- 2H-WSe2, nearest-neighbor Ta_W–N_Se pair: hybrid DFT (HSE06) pair binding energy for N_Se^{×} + Ta_W′ + h⁺ → (N_Se–Ta_W)^{×} (energy cost of separating the pair) 0.41 eV, pair binding energy for N_Se^{×} + Ta_W′ → (N_Se–Ta_W)′ (energy cost of separating the pair) 0.06 eV, pair binding energy for N_Se′ + Ta_W′ → (N_Se–Ta_W)′′ (energy cost of separating the pair) -0.44 eV